Calculated properties

HSE06-D3(BJ)//r2SCAN+rVV10 predicts that the reaction Al* + 3 F* + C2H6(g) → Al vacancy + AlF2(C2H5)(g) + HF(g) at a top Al atom (originally bonded to 5 F) on α-AlF3 (11-20) surface (A = 1.39 nm² per surface cell) (remark: r2SCAN+rVV10 missed its lab check on which materials etch) has an overall reaction energy per atom removed of 5.64 eV.
HSE06-D3(BJ)//r2SCAN+rVV10 predicts that the reaction Ga* + 3 F* + H2(g) → Ga vacancy + GaHF2(g) + HF(g) at a top Ga atom (originally bonded to 5 F) on (01-12) GaF3 at the fivefold site (A = 2.01 nm² per surface cell) (remark: r2SCAN+rVV10 missed its lab check on which materials etch) has an overall reaction energy per atom removed of 4.42 eV.